Simulation summary

PBEsol predicts that Ta2GaC (space group #166) has a density of states within about 0.2 eV of the Fermi level of 0.455 states/eV per atom, a mean Fermi velocity of 5.039 10⁵ m/s, a shear modulus (Hill average) of 74.71 GPa, a Young's modulus (Hill average) of 199.0 GPa, a Drude plasma energy (mean over directions) of 5.209 eV and a Drude plasma energy (in the basal plane) of 5.300 eV. PBEsol gives BaSb2O6 (space group #55) a bulk modulus of 129 GPa.